1. Ta2V4O15 (P4/n): r²SCAN net moment 0.00 μB per atom
2. HgIr₉Sn₈Te₂ (No. 164): r²SCAN net moment 0.00 μB per atom
3. Ni₁₅Si₇Zr₆ (No. 160), ISPIN = 1: r²SCAN density 7.34 g/cm³, cohesive energy 5.64 eV/atom, states at Fermi level 0.515 per eV per atom
4. zinc oxide (No. 173): HSE energy of formation -1.51 eV per atom [experiment: ZnO (hexagonal, P63mc): formation enthalpy -350.5 kJ/mol (298 K)]
5. BaCu₂O₅V (No. 19), (001)-oriented surface, on: cation: r²SCAN adsorption energy of CO on a metal or metalloid ion -1.05 eV, adsorption energy of H2O on a metal or metalloid ion -0.97 eV, adsorption energy of CO on a metal or metalloid ion less that of H2O -0.08 eV
6. CN₄Ti₂ (No. 71): r²SCAN density 3.14 g/cm³, energy above competing phases 65 meV/atom, cohesive energy 6.23 eV/atom
7. CdO₇PbRu₂ (No. 74): r²SCAN energy of formation -1.23 eV per atom
8. Mg₁₆Sb₃₂Sr₃₁ (No. 8): r²SCAN energy of formation -1.09 eV per atom
9. CaO₈PbV₂ (No. 12): r2SCAN+U net moment 0.00 μB per atom
10. Ga₂Li₂O₁₆TeW₃ (No. 3): r²SCAN volume 10.6 Å³ per atom
11. B₃Li₂Si (No. 166): r²SCAN bulk modulus 65 GPa
12. Lu2WO6 (P42/mnm): r²SCAN bulk modulus 188 GPa
13. AgZn2GaSe4 (I-42m): r2SCAN+rVV10 volume 23.4 Å³ per atom
14. CsCuTe₃Zr (No. 63): r2SCAN+rVV10 volume 31.9 Å³ per atom
15. NaPtGa2 (R-3m): r2SCAN+rVV10 energy of formation -0.47 eV per atom
16. CaNa₆O₁₆S₄ (No. 2): r2SCAN+rVV10 volume 12.4 Å³ per atom